Simulation summary

r2SCAN+rVV10//rev-vdW-DF2 run on Al(CH3)ClI(ads) → AlClI(ads) + CH3(ads) on mixed-terminated (Al/Sc) Al3Sc(111) (remark: this method puts whole depositions too far uphill) finished: reaction energy for separately adsorbed reactants and products = 0.42 eV
DFT (PBEsol) run on B segregant at the N-terminated Rh(111)/TiN(111) coincidence interface, Γ = 1/1.00 atoms/nm², 16:13 interface supercell, twisted by 13.9°, TiN lattice strained -0.4% and -0.4% (remark: not checked against measurements; an idealized interface, with no sites tried inside the TiN) finished: impurity segregation energy at the preferred site with respect to an interstitial position in bulk Rh (negative = exothermic) = -0.24 eV
PBEsol at r2SCAN's lattice run on α-quartz SiO2 (P3221), Cu-C pair (Cu_i–C_Si), charge state +2, C1 symmetry finished: ⟨d(C–O)⟩ over 3 O neighbors of the defect C = 1.290 angstrom
RPBE ΔSCF on r2SCAN+rVV10 geometries run on pristine Ir(111), C atom (bonded to H and 2 C, and to 2 Ir of the surface) of intact adsorbed RuCp2, adsorbate coverage of 0.98 per nm² (remark: not checked against measurements; partly dissociated, with a bond stretched by over 18%; at best metastable, as a reacted form is lower) finished: binding-energy shift ΔEB of the C 1s level from that of C bound to H, 2 C and Ru in gaseous Cp2Ru after addition of the adsorbate-free surface's work function φ = -0.19 eV